crystal  space group  system  theory  remark  result  experiment
HfWO4  No. 65  (010) surface, d_slab = 3.5 Å  DFT-PBE  -  surface energy 1.1 J/m2  -
Cd8Se7Te  P1  neutral Cd vacancy (site 7 of 8), 32-atom cell  DFT-PBE  -  mean outward shift of the defect site's first shell of neighbours -0.134 Å; largest shift of a host atom 0.217 Å  -
ordered Ga0.5Al0.5As  No. 1  neutral gallium vacancy defect (site 1 of 2), 32-atom simulation cell, with respect to the elemental phases  DFT-r2SCAN  -  formation energy 4.1 eV  -
MgSn3O4  No. 107  2D form, number of layers: 2  rev-vdW-DF2  -  calculated band gap 1.7 eV  -
alpha-quartz SiO2  No. 154  -  DFT-PBE  -  lattice constant a 5.023 Å; lattice constant c 5.511 Å; density 2.486 g/cm³; mean distance to the nearest neighbour 1.625 Å; mean distance from Si to its 4 nearest neighbours 1.627 Å  a = 4.9, c = 5.39 Å (α quartz, 298 K), density 2.65 g/cm³ (α-quartz (low quartz))
Li5Sn2  R-3m  (0001) surface, 19.8 Å film  PET-OMAD-S (machine-learned potential)  -  surface energy 0.8 J/m2  -
ZnSiN2  P3m1  -  PET-OMat-S (machine-learned potential)  -  elastic constant C44 72.77 GPa  -
ScAlO3  R3c  (11-20) surface, 7.6 Å film  DFT-PBE  doubtful: it includes the strain energy of another functional's geometry  surface energy 1.4 J/m2  -
GaVC2  No. 156  (11-20) surface, d_slab = 8.4 Å  revPBE  doubtful: it includes the strain energy of another functional's geometry  surface energy 1.2 J/m2  -
MnP-type NiSi  Pnma  (100) surface, 7.6 Å film  DFT-PBE  -  work function 4.7 eV  NiSi (Pnma): work function 4.82 eV
MnZnCoGaN  Pmmm  -  DFT-PBE  -  volume 12 Å³/atom  -
SnSi2CGe2  No. 44  (100) surface, d_slab = 3.6 Å  optB88-vdW  doubtful: it includes the strain energy of another functional's geometry  surface energy 0.8 J/m2  -
ordered Hf0.125Zr0.875C  No. 12  -  DFT-PBEsol  -  formation energy -0.9 eV/atom  -
Cs2MnH3F3  No. 42  -  DFT-r2SCAN  -  magnetic moment 0.3 μB/atom  -
marcasite FeTe2  No. 58  (010) surface, d_slab = 18.8 Å  DFT-PBE  doubtful  density of states within about 0.2 eV of the Fermi level 0.585 states/eV per atom  -
K2WBr5Cl  No. 107  -  DFT-PBEsol  doubtful  density of states within about 0.4 eV of the Fermi level 0.760 states/eV per atom  -